DFT results

BaLaN4 (space group C2)
functional: anisotropic Eliashberg theory in r2SCAN
T_c (anisotropic Eliashberg, r2SCAN, any SOC correction included): 1.5 K

Zr2Sc (space group Immm, No. 71), spin-orbit: if heavy
functional: anisotropic Eliashberg theory in r2SCAN
T_c (anisotropic Eliashberg, r2SCAN, any SOC correction included): 9.0 K

In2CdLi (space group P4/mmm, No. 123), spin-orbit: if heavy
functional: anisotropic Eliashberg theory in r2SCAN
T_c (anisotropic Eliashberg, r2SCAN, any SOC correction included): 1.3 K

Nb12Zr2N (space group P4mm, No. 99), spin-orbit: if heavy
functional: anisotropic Eliashberg theory in r2SCAN
T_c (anisotropic Eliashberg, r2SCAN, any SOC correction included): 14.7 K